First-principles data

Within DD-PBE0 on HSE06 geometries, Rh in an interstitial position in 4H-SiC (4H polytype, charge +1, spin 1, about C3v symmetry, nucleus: Rh with 6 Si at 2.17 to 2.58 Å and 6 C at 2.18 to 2.33 Å, part of the defect and with the most spin) (remark: transition-metal guests' couplings missed their lab check; the ground state is unsure; the orbital term is left out, and may be large) is found to have a Fermi contact hyperfine coupling of ¹⁰³Rh of 40.8 MHz and an anisotropic ¹⁰³Rh hyperfine constant b (A∥ = a + 2b) of 0.43 MHz.
Rh on Mg's site in MgO (Fm-3m) (charge 0, spin 1/2, about D4h symmetry, nucleus: Rh with 6 O at 2.12 to 2.28 Å, part of the defect and with the most spin) was studied in DD-PBE0 on HSE06 geometries (remark: transition-metal guests' couplings missed their lab check; the orbital term is left out, and may be large), where its Fermi contact hyperfine coupling of ¹⁰³Rh equals 56.1 MHz and its anisotropic ¹⁰³Rh hyperfine constant b (A∥ = a + 2b) equals -26.4 MHz.
Within DD-PBE0 on HSE06 geometries, Rh on Ti's site in rutile TiO2 (P42/mnm) (charge +1, spin 1, about Cs symmetry, nucleus: Rh with 6 O at 1.82 to 1.99 Å, part of the defect and with the most spin) (remark: transition-metal guests' couplings missed their lab check; the orbital term is left out, and may be large) is found to have a Fermi contact hyperfine coupling of ¹⁰³Rh of 33.0 MHz and an anisotropic ¹⁰³Rh hyperfine constant b (A∥ = a + 2b) of -9.77 MHz.